{"formula": "chalcopyrite beryllium silicon nitride", "case": "at 7.5 GPa", "xc": "r2SCAN", "lattice constant a [Å]": 4.010, "lattice constant c [Å]": 8.050, "density [g/cm³]": 3.341, "mean distance to the nearest neighbour [Å]": 1.734, "shortest distance from Si to its first shell of neighbours [Å]": 1.729, "longest distance from Si to its first shell of neighbours [Å]": 1.729, "measured": "BeSiN2 (wurtzite, P63mc) at ambient pressure: density = 3.12 g/cm³ (pycnometric)"}
{"formula": "Sn5GeSi4", "sg": "Imm2", "xc": "PET-MAD-S 1.6 (machine-learned potential)", "elastic Debye temperature [K]": 280.2}
{"formula": "monoclinic AlGa2AsO7", "sg": "Cm", "xc": "PBEsol", "bulk modulus [GPa]": 154}
{"formula": "orthorhombic Nb8Sn intermetallic", "sg": "Fmmm", "xc": "PBEsol", "remark": "without LO-TO splitting", "highest zone-center phonon [cm⁻¹]": 215}
{"formula": "trigonal HfTa3C2As2", "sg": "P3m1", "xc": "MACE-MPA-0 (machine-learned potential)", "lowest optical phonon at the zone centre (negative if imaginary) [cm⁻¹]": 61.06}
{"formula": "tetragonal rubidium sodium cadmium telluride RbNaCdTe2", "sg": "I-4m2", "xc": "DD-r2SCANH", "calculated band gap [eV]": 2.28}
{"formula": "Y2GaGe", "sg": "Amm2", "xc": "SCAN", "density of states within about 0.2 eV of the Fermi level [states/eV per atom]": 0.611, "mean Fermi velocity [10⁵ m/s]": 3.699}
{"formula": "orthorhombic Cs2KRbSeS", "sg": "I2_12_12_1", "xc": "PET-MAD-S 1.6+D3(BJ) (machine-learned potential)", "formation energy [eV per atom]": -1.28}
{"formula": "cubic NbCoPb intermetallic", "sg": "F-43m", "xc": "r2SCAN", "calculated smallest direct gap [eV]": 1.500}
{"formula": "Ta2Pt3", "sg": "I4/mmm", "xc": "r2SCAN", "density of states within about 0.2 eV of the Fermi level [states/eV per atom]": 0.784}
{"formula": "In2Al2PAs3", "sg": "P-4m2", "case": "+2% biaxial strain in the (110) plane", "xc": "PBEsol", "energy relative to the unstrained cell [meV/atom]": 5.495, "mean in-plane stress, positive in tension [GPa]": 1.754}
{"formula": "rhombohedral barium lead telluride BaPbTe2", "sg": "R-3m", "xc": "rSCAN", "electron effective mass [electron masses]": 0.24}
{"formula": "orthorhombic potassium indium hydride KInH2", "sg": "Cmcm", "xc": "PBEsol0", "bulk modulus [GPa]": 17}
{"formula": "tetragonal InAl4As4Sb", "sg": "I-4m2", "case": "lattice parameters set to GaAl4As4Sb values", "xc": "HISS", "calculated band gap [eV]": 2.03}
{"formula": "orthorhombic tin molybdenum sulfide SnMoS4", "sg": "Amm2", "xc": "rVV10", "volume [Å³ per atom]": 21.8}
{"formula": "triclinic Li2CdSiSeS2Te", "sg": "P1", "xc": "PBEsol", "static dielectric constant": 8.9}
{"formula": "orthorhombic Cs4Br3I", "sg": "Cmmm", "xc": "PET-MAD-S 1.6 (machine-learned potential)", "remark": "without LO-TO splitting", "highest zone-center phonon [cm⁻¹]": 78}
{"formula": "ZnAlInTiO6", "sg": "R3", "xc": "mBEEF", "volume [Å³ per atom]": 10.6}
{"formula": "cubic LuCu4Au intermetallic", "sg": "F-43m", "xc": "MACE-MPA-0 (machine-learned potential)", "shear modulus (Hill average) [GPa]": 46.38, "Young's modulus (Hill average) [GPa]": 122.5, "elastic constant C11 [GPa]": 167.7, "elastic constant C12 [GPa]": 87.36, "elastic constant C44 [GPa]": 51.06, "Poisson's ratio (Hill average)": 0.321}
{"formula": "rhombohedral Cd3Hg2S3Se2", "sg": "R3m", "xc": "r2SCAN", "remark": "without LO-TO splitting", "highest zone-center phonon [cm⁻¹]": 282}
{"formula": "cubic LiRuPdIn intermetallic", "sg": "F-43m", "xc": "PET-OMat-S (machine-learned potential)", "volume [Å³ per atom]": 15.5}
{"formula": "rhombohedral silver indium gallium oxide Ag2InGaO4", "sg": "R-3m", "case": "superlattice with a 1 + 1 repeat", "xc": "LDA", "remark": "doubtful: it includes the strain energy of another functional's geometry", "formation energy [eV per atom]": -1.38}
{"formula": "tetragonal ScZnIn2 intermetallic", "sg": "P4/mmm", "xc": "r2SCAN", "formation energy [eV per atom]": -0.39}
{"formula": "cubic ZrAuCu4 intermetallic", "sg": "F-43m", "xc": "r2SCAN", "calculated band gap [eV]": 0.00}